Simulation summary

Q: What does SevenNet-l3i5 (machine-learned potential) give for RhPt8Pd2 (C2/m, No. 12)?
A: The mean atomic volume is 16 A^3/atom.

Q: What does r2SCAN give for Hf4Se (I-42d, No. 122)?
A: The mean atomic volume is 21 A^3/atom.